Computed values

We ran r²SCAN+rVV10 on the reaction Me* + H* → CH4 (ligand's removal by adsorbed hydrogen; following CH4 → Me* + H*) on clean (110) surface of Mo (lateral cell area of 1.12 nm²) and found that its net charge of the reacting C atom from Bader analysis of the transition state is -0.36 e and its net charge of the reacting H atom from Bader analysis of the transition state is -0.20 e.